Simulation summary

DD-r2SCANH gives Al$_{2}$GaSb$_{3}$ (P31m) a computed E$_{gap}$ of 1.24 eV.